Calculated properties

a-InGaZnO4 (low density, 5.53 g/cc), Zn atom (bonded to 4 O; to 5 O without the defect; 3.12 Å from the defect) at an O vacancy (charge +2; the missing O was bonded to 2 In and 1 Ga; nearest metals In at 2.5 Å, Ga at 3.0 Å, In at 3.0 Å, Zn at 3.1 Å and In at 3.3 Å); r2SCAN (remark: not checked against measurements; a learned potential made the glass; without the cell's charged background, about 0.2 eV higher per unit of positive charge; with the core hole its sign may differ); initial-state Zn 1s core-level binding energy shift relative to the Zn average in the defect-free film: -0.47 eV; Zn 1s binding energy shift without final-state effects, relative to the same atom in the absence of the defect: -0.02 eV
amorphous In-Ga-Zn-O (In:Ga:Zn = 5:1:3), Zn atom (bonded to 4 O; 3.73 Å from the defect) at interstitial H (charge -1; as H on metal; nearest metals In at 1.8 Å, In at 2.3 Å, In at 2.4 Å, Zn at 2.7 Å and In at 3.4 Å); r2SCAN (remark: not checked against measurements; a learned potential made the glass; usually not the lowest form at this charge; includes a lasting rearrangement of the glass; without the cell's charged background, about 0.2 eV higher per unit of positive charge; with the core hole its sign may differ); initial-state Zn 1s core-level binding energy shift relative to the Zn average in the defect-free film: -0.22 eV; Zn 1s binding energy shift without final-state effects, relative to the same atom in the absence of the defect: -0.09 eV
amorphous In-Ga-Zn-O (In:Ga:Zn = 5:1:6), Zn atom (bonded to 4 O; 3.07 Å from the defect) at an O vacancy holding one H (charge -1; as H on metal; the missing O was bonded to 2 In and 2 Zn; nearest metals Zn at 1.9 Å, In at 2.1 Å, In at 2.1 Å, Zn at 2.5 Å and In at 3.2 Å); r2SCAN (remark: not checked against measurements; a learned potential made the glass; it may ionize in a larger cell; metals trap two of the electrons, and in HSE06 such forms are almost never as stable as charge +1; without the cell's charged background, about 0.2 eV higher per unit of positive charge; with the core hole its sign may differ); initial-state Zn 1s core-level binding energy shift relative to the Zn average in the defect-free film: -0.18 eV; Zn 1s binding energy shift without final-state effects, relative to the same atom in the absence of the defect: -0.55 eV
amorphous In-Ga-Zn oxide (In:Ga:Zn = 3:1:2), Zn atom (bonded to 4 O; 3.62 Å from the defect) at an O vacancy (charge +2; the missing O was bonded to 3 In and 1 Zn; nearest metals In at 2.4 Å, In at 2.5 Å, In at 2.6 Å, Zn at 2.8 Å and In at 3.5 Å); r2SCAN (remark: not checked against measurements; a learned potential made the glass; without the cell's charged background, about 0.2 eV higher per unit of positive charge; with the core hole its sign may differ); initial-state Zn 1s core-level binding energy shift relative to the Zn average in the defect-free film: 0.07 eV; Zn 1s binding energy shift without final-state effects, relative to the same atom in the absence of the defect: -0.01 eV
amorphous In-Ga-Zn-O (In:Ga:Zn = 1:1:4), Zn atom (bonded to 3 O; to 4 O without the defect; 1.70 Å from the defect) at an O vacancy (charge 0; the missing O was bonded to 1 Ga and 2 Zn; nearest metals Ga at 1.5 Å, Zn at 1.7 Å, Zn at 1.7 Å, Zn at 3.4 Å and Zn at 3.4 Å); r2SCAN (remark: not checked against measurements; a learned potential made the glass; with the core hole its sign may differ); initial-state Zn 1s core-level binding energy shift relative to the Zn average in the defect-free film: 0.94 eV; Zn 1s binding energy shift without final-state effects, relative to the same atom in the absence of the defect: 1.03 eV
a-InZnO (In:Zn = 1:5), Zn atom (bonded to 4 O and 1 H; to 4 O without the defect; 1.90 Å from the defect) at interstitial H (charge -1; as H on metal; nearest metals Zn at 1.6 Å, Zn at 1.9 Å, Zn at 2.4 Å, Zn at 2.4 Å and Zn at 2.9 Å); r2SCAN (remark: not checked against measurements; a learned potential made the glass; usually not the lowest form at this charge; without the cell's charged background, about 0.2 eV higher per unit of positive charge; with the core hole its sign may differ); initial-state Zn 1s core-level binding energy shift relative to the Zn average in the defect-free film: 0.15 eV; Zn 1s binding energy shift without final-state effects, relative to the same atom in the absence of the defect: 0.43 eV
amorphous In-Ga-Zn-O (In:Ga:Zn = 4:2:3), Zn atom (bonded to 4 O; 3.99 Å from the defect) at interstitial H (charge -1; as a hydroxyl; nearest metals In at 2.6 Å, In at 2.8 Å, Zn at 2.8 Å, In at 2.9 Å and Zn at 3.0 Å); r2SCAN (remark: not checked against measurements; a learned potential made the glass; it may ionize in a larger cell; metals trap two of the electrons, and in HSE06 such forms are almost never as stable as charge +1; without the cell's charged background, about 0.2 eV higher per unit of positive charge; with the core hole its sign may differ); initial-state Zn 1s core-level binding energy shift relative to the Zn average in the defect-free film: 0.01 eV; Zn 1s binding energy shift without final-state effects, relative to the same atom in the absence of the defect: 0.08 eV
a-InZnO (In:Zn = 1:3), Zn atom (neighbours O at 1.82, 1.84 and 1.96 Å; nearest metal Zn at 2.68 Å; 2.73 Å from the defect) at an O vacancy (charge +2; the missing O was bonded to 1 In and 3 Zn; nearest metals In at 2.1 Å, Zn at 2.3 Å, Zn at 2.7 Å, Zn at 3.1 Å and Zn at 3.2 Å); r2SCAN (remark: not checked against measurements; a learned potential made the glass; without the cell's charged background, about 0.2 eV higher per unit of positive charge; with the core hole its sign may differ); initial-state Zn 1s core-level binding energy shift relative to the Zn average in the defect-free film: 0.99 eV; Zn 1s binding energy shift without final-state effects, relative to the same atom in the absence of the defect: 1.30 eV
amorphous In-Ga-Zn-O (In:Ga:Zn = 1:3:2), Zn atom (bonded to 4 O; 2.98 Å from the defect) at an O vacancy holding two H (charge +2; as one H on metal and a hydroxyl; the missing O was bonded to 2 Ga and 1 Zn; nearest metals Ga at 1.7 Å, Zn at 1.9 Å, Ga at 2.5 Å, Ga at 3.1 Å and In at 3.5 Å); r2SCAN (remark: not checked against measurements; a learned potential made the glass; without the cell's charged background, about 0.2 eV higher per unit of positive charge; with the core hole its sign may differ); initial-state Zn 1s core-level binding energy shift relative to the Zn average in the defect-free film: 0.07 eV; Zn 1s binding energy shift without final-state effects, relative to the same atom in the absence of the defect: 0.76 eV
amorphous In-Ga-Zn-O (In:Ga:Zn = 1:3:6), Zn atom (bonded to 4 O; 3.70 Å from the defect) at an O vacancy holding one H (charge +1; as H on metal; the missing O was bonded to 2 Ga and 2 Zn; nearest metals Ga at 1.9 Å, Zn at 2.1 Å, Zn at 2.5 Å, Ga at 3.0 Å and Zn at 3.1 Å); r2SCAN (remark: not checked against measurements; a learned potential made the glass; without the cell's charged background, about 0.2 eV higher per unit of positive charge; with the core hole its sign may differ); initial-state Zn 1s core-level binding energy shift relative to the Zn average in the defect-free film: -0.30 eV; Zn 1s binding energy shift without final-state effects, relative to the same atom in the absence of the defect: -0.03 eV
a-InZnO (In:Zn = 5:1), Zn atom (bonded to 4 O; 3.27 Å from the defect) at interstitial H (charge -1; as H on metal; nearest metals In at 1.9 Å, In at 2.0 Å, In at 2.2 Å, In at 3.2 Å and Zn at 3.3 Å); r2SCAN (remark: not checked against measurements; a learned potential made the glass; usually not the lowest form at this charge; without the cell's charged background, about 0.2 eV higher per unit of positive charge; with the core hole its sign may differ); initial-state Zn 1s core-level binding energy shift relative to the Zn average in the defect-free film: -0.03 eV; Zn 1s binding energy shift without final-state effects, relative to the same atom in the absence of the defect: -0.05 eV
amorphous In-Ga-Zn-O (In:Ga:Zn = 1:1:2), Zn atom (neighbours O at 1.90, 1.94, 1.94 and 2.02 Å; nearest metal Zn at 3.07 Å; 2.49 Å from the defect) at interstitial H (charge +1; as a hydroxyl; nearest metals Zn at 2.5 Å, Zn at 2.6 Å, Zn at 2.6 Å, Zn at 2.9 Å and Zn at 3.0 Å); r2SCAN (remark: not checked against measurements; a learned potential made the glass; includes a lasting rearrangement of the glass; without the cell's charged background, about 0.2 eV higher per unit of positive charge; with the core hole its sign may differ); initial-state Zn 1s core-level binding energy shift relative to the Zn average in the defect-free film: 0.12 eV; Zn 1s binding energy shift without final-state effects, relative to the same atom in the absence of the defect: 0.29 eV